First-principles data

Task: estimate the HSE06-D3(BJ)//r²SCAN+rVV10 result for the reaction OH* + EtOH → OEt* + H2O (surface group's replacement) on α-cristobalite SiO₂(101) surface with 4.9 single silanol groups/nm² (1.63 nm² cell) (remark: not checked against measurements).
Answer: activation energy from the adsorbed state 1.51 eV, relative energy of the TS (separated reactants = 0) 0.67 eV and ΔE‡_rev (adsorbed products → TS) 1.48 eV